Calculations on c-boron nitride with GGA-PBE yield a theoretical Eg of 4.5 eV. As measured, BN (F-43m) has a band gap of 6.4 eV (zincblende, 300 K, indirect).
Calculations on zinc-blende copper(I) bromide with GW (G0W0 from PBE) yield a theoretical Eg of 1.2 eV. When it is measured, the band gap is 3.08 eV.
With GGA-PBE, we obtain for GeSi7Ti8 [P2/m] (ε_[100] = +1.2%, uniaxial) a theoretical Eg of 0.0 eV.
With r²SCAN, we obtain for Ag6AuPd [P4/mmm] (-2.4% equibiaxial strain in (001)) a theoretical Eg of 0.0 eV.